[r²SCAN] LaAl₃Ge₂ (space group P6₃/mmc): formation energy = -0.34 eV/atom
[r2SCAN+rVV10] C2H12F6N2Si (space group Pnnm): formation energy = -1.31 eV/atom
[r²SCAN] SrCa₂PN (space group P4/mmm): formation energy = -1.12 eV/atom
[r²SCAN] Mo₃Zn₂N (space group P4₁32): formation energy = -0.20 eV/atom
[r2SCAN+rVV10] Ba₃TbInS₆ (space group R3̄c): formation energy = -2.15 eV/atom
[r2SCAN+U] CaV₄O₁₀ (space group Pmm2): formation energy = -2.56 eV/atom
[r²SCAN] UIrB₃ (space group P6₃/mmc): formation energy = -0.59 eV/atom
[r²SCAN] Ho12Pt7In (space group I4/mcm): formation energy = -1.14 eV/atom
[r2SCAN+rVV10] Sr₂ZrTe₄ (space group Pbam): formation energy = -1.53 eV/atom
[r²SCAN] Zr4RhPd (space group P4/mcc): formation energy = -0.53 eV/atom
[r²SCAN] Sr₅Ni₂Zn₅ (space group C2/m): formation energy = -0.13 eV/atom
[r2SCAN+rVV10] C8H20N6S2 (space group Cc): formation energy = -0.17 eV/atom